Calculated properties

Al₂Ca₄Si₂O₁₁(201̄) in C2 | r2SCAN | surface energy: 1.0 J/m²
TaIr2 in Pnma, (001) surface | LDA | surface energy: 3.0 J/m²
ZrY₂O₄F₂(0001) in P3̄m1 | r2SCAN+rVV10 | surface energy: 0.6 J/m²
TiNa₄TeSe₃(011) in P2₁ | r2SCAN+rVV10 | surface energy: 0.4 J/m²
K2PbSnBr2Cl4 in P21/c, (101) surface | r2SCAN+rVV10 | surface energy: 0.3 J/m²
Ru₂Tl₂O₇(331) in Fd3̄m | r2SCAN | surface energy: 1.0 J/m²
SnMg₂₂Te₂₄(011) in P1 | r2SCAN+rVV10 (remark: may be polar) | surface energy: 0.5 J/m²
Mo₂V₂C₃(101) in C2/m | r2SCAN | surface energy: 2.0 J/m²
LiCdZnTe3 in P-3m1, (11-23) surface | r2SCAN+rVV10 | surface energy: 0.3 J/m²
IrCr₃Cd₂S₈(022̄1) in R3̄m | r2SCAN (remark: may be polar) | surface energy: 0.9 J/m²
molybdenum sulfide selenide (MoSeS) in P3m1, (112̄0) face | r2SCAN+rVV10 | surface energy: 1.9 J/m²
Ru₃Ti(110) in Pm3̄m | r2SCAN | surface energy: 2.5 J/m²
MoVTiN₃(011̄2) in R3 | PBEsol | surface energy: 3.1 J/m²
Ni2Pt2Zn3Ge in P4/mmm, (104) surface, no spin | r2SCAN | surface energy: 1.2 J/m²
TaSnBaNaO₆(111) in P4₂/mmc | r2SCAN (remark: may be polar) | surface energy: 1.4 J/m²
Ti₆C₅N₂(0001) in P3̄m1 | r2SCAN+rVV10 | surface energy: 1.3 J/m²